Calculated properties

| formula | space group | case | functional | remark | result |
|---|---|---|---|---|---|
| Ba2Ga4Pd3Pt | C222 | silver substituting for palladium (5-fold site), 1 out of 9 | HSE06 | - | electronic density of states near the Fermi level (within about 0.4 eV) 0.420 states/eV per atom |
| Au5Pd4 | - | film with its surfaces parallel to the (100) planes, thickness ≈ 8 Å, indexed as {110} in the underlying cubic cell, Cu substituted for the outermost Au | HSE06 | - | calculated band gap 0.00 eV |
| Ta3W2C5 | Immm | - | r2SCAN | - | electronic density of states near the Fermi level (within about 0.2 eV) 0.357 states/eV per atom |
| Al6NbNi3Ta2 | Cm | - | HISS | - | electronic density of states near the Fermi level (within about 0.4 eV) 0.428 states/eV per atom |
| AuAsO3 | C2/m | (100) surface, 9.7 Å film | HSE06 | - | calculated min. direct gap 0.888 eV |
| NiRuSb2Ti2 (110) surface | I-42d | 4.2 Å thick film | r2SCAN+rVV10 | - | E_vac − E_VBM 4.24 eV |
| LaMnP2Ru (100) surface | I-4m2 | 8.0 Å thick film | r2SCAN | - | magnetic moment 0.54 μB/atom |
| KS2Ti | R3m | - | TM | - | electronic density of states near the Fermi level (within about 0.2 eV) 0.745 states/eV per atom; mean Fermi speed 2.644 10⁵ m/s |
| Bi2RuZr6 | P31m | sodium substituting for zirconium (14-fold site), 1 out of 18 | HSE06 | - | energy of substitution 1.77 eV |
| AuRhV3 | I4mm | - | r2SCAN | - | cell parameter a 3.035 Å; lattice parameter c 15.42 Å |
| AgNi3Pt2Rh3 | Cm | - | vdW-DF-cx | - | electronic density of states near the Fermi level (within about 0.4 eV) 1.597 states/eV per atom; spin polarization near EF -17.31 %; max. atomic spin moment ms 0.639 Bohr magnetons |
| Cd2Mg2Se5Te3Zn4 | Pm | - | PET-OMat-S+D3(BJ) (machine-learned potential) | - | VRH shear modulus G 17.76 GPa; isotropic Young's modulus in the Voigt–Reuss–Hill (VRH) scheme 47.52 GPa; highest Γ-point phonon frequency of the simulation cell 309.1 cm⁻¹; excess enthalpy over a mechanical mixture of R3m MgCdZn2Te4 and R3m MgCdZn2Se4 30.32 meV per atom; ν_VRH 0.338; vL (polycrystal) 3.801 km/s |
| HfSi3Ta4 (101) surface | I4/mcm | 4.5 Å thick film | HISS | doubtful: it includes the strain energy of another functional's geometry | E_surf 2.18 J/m² |
| OSc2Zr | Cmmm | neutral xenon interstitial, 36 atoms/cell | PBEsol | - | electronic density of states near the Fermi level (within about 0.4 eV) 0.769 states/eV per atom |
| CHf2Mg (11-20) surface | R-3m | 9.8 Å thick film | r2SCAN | - | E_surf 2.19 J/m² |
| CdHg3MgTe5 | Cm | phosphorus substituting for tellurium (next to 3 Cd and 1 Hg), 1 out of 15 | rSCAN | - | calculated gap between the highest occupied and lowest unoccupied levels 0.000 eV |